Computed values

At the ωB97M-V/SMD//B3LYP-D4 with no outer waters level, [Cu(C2H8N2)(OH)(H2O)2]⁺(aq) (square pyramidal, doublet, ligand bound by 2 amine N; ligand, in any protonation state: ethylenediamine) shows a lowest Wiberg bond order from Cu to the ligand's amine N of 0.22, a highest Wiberg bond order from Cu to the ligand's amine N of 0.25, a copper–hydroxo Wiberg bond order (WBO) of 0.32, a WBI_min(Cu–OH2) of 0.05 and a max Wiberg BO for Cu–aqua bonds of 0.14.